{"formula": "the aqueous cleavage of the Si-O bond of SiF3-OGa(OH)2(H2O) (a cluster model of a silicate of Ga) by H3PO4", "case": "3 further explicit waters, etchant at 1 mol/L, associative path", "xc": "r2SCAN-D4/SMD//B3LYP-D4", "remark": "this method missed its lab check; in ωB97M-V/SMD it lies below a neighboring minimum, so is no barrier from that side; includes the metal's uptake of water; the metal may hold too few waters; forms with a further bridge, which can be much lower, were left out", "Gibbs energy ΔG of the 2-fold H-transfer transition state TS4 referenced to the separate reactants at 25 °C [kJ/mol]": -30.4}
{"formula": "silicon nitride wet-etch step in which water, aided by H2SO4, cleaves the Si-N bond of the model cluster Si(NH2)3-N(SiH3)2 in aqueous solution", "case": "3 more waters included explicitly, 1 mol dm⁻³ etchant with its components already associated, proceeds associatively", "xc": "LC-ωPBE-D3(BJ)/SMD//B3LYP-D4", "remark": "this method missed its lab check", "Gibbs free energy of the fourth transition state (Si-N bond cleavage) relative to the separated reactants at 25 °C [kJ/mol]": -45.5}
{"formula": "cleavage of the SiH2-Si backbond by NH2O⁻ in water on an edge of the H-capped Si10 cage model of Si(100)", "case": "3 extra explicit H2O, [etchant] = 1 M, associative pathway", "xc": "ωB97M-V/C-PCM//B3LYP-D4", "remark": "this method missed its lab check", "TS4 Gibbs energy ΔG referenced to the separate reactants at 25 °C (transfer of hydrogen) [kJ/mol]": 44.3, "ΔG of the product complex vs. separated reactants (25 °C) [kJ/mol]": -54.0}
{"formula": "H2O2-induced Ti–N bond breaking without O–O dissociation at an oxidized titanium nitride surface in water (cluster model: Ti(OH)3-NHTi(OH)3)", "case": "3 additional explicit water molecules, 1 M etchant, pathway in which the metal first binds the incoming group", "xc": "ωB97M-V/C-PCM//B3LYP-D4", "remark": "this method missed its lab check; includes the metal's uptake of water; the metal may hold too few waters; forms with a further bridge, which can be much lower, were left out", "Gibbs free energy of TS4 (Ti–N cleavage and H transfer) relative to the separated reactants at 25 °C [kJ/mol]": -50.1, "ΔG of the product complex vs. separated reactants (25 °C) [kJ/mol]": -133.6}
{"formula": "the aqueous oxidation of the Ge-Sn bond of GeF3-SnH3 (a cluster model of GeSn) by H2O2", "case": "3 further explicit waters, etchant at 1 mol/L, multistep oxidation", "xc": "ωB97M-V/C-PCM//B3LYP-D4", "remark": "this method missed its lab check", "Gibbs energy of the fourth transition state relative to the separated reactants (Ge-O forms and O-O breaks, 25 °C) [kJ/mol]": 91.3}
{"formula": "the aqueous cleavage of the Ge-O bond of Ge(OH)F2-OGe(OH)3 (a cluster model of GeO2) by HF2⁻", "case": "3 further explicit waters, etchant at 1 mol/L, associative path", "xc": "LC-ωPBE-D3(BJ)/SMD//B3LYP-D4", "remark": "this method missed its lab check", "ΔG‡(TS4) vs. separated reactants, Ge-F forms, H transfer, 25 °C [kJ/mol]": -8.1, "ΔG_IM4 relative to the sum of the isolated reactants (adduct, T = 25 °C) [kJ/mol]": -44.2, "free energy of the fifth transition state (hydrogen transfer) with respect to the isolated reactants at 25 °C [kJ/mol]": -30.5, "ΔG of the fifth intermediate (adduct) vs. separated reactants at 25 °C [kJ/mol]": -39.6, "ΔG‡ of the Ge-O bond-breaking transition state TS6 with respect to the separated reactants at 25 °C [kJ/mol]": -18.9}
{"formula": "the aqueous cleavage of the Si-O bond of SiF3-OB(OH)2 (a cluster model of borosilicate glass) by acid hydrolysis with H3O⁺", "case": "3 further explicit waters, etchant at 1 mol/L, associative path", "xc": "ωB97M-V/SMD//B3LYP-D4", "remark": "this method missed its lab check; probably too high, as the hydronium must stay beside the bond", "Gibbs free energy of the fourth transition state (Si-O bond cleavage) relative to the separated reactants at 25 °C [kJ/mol]": 57.7}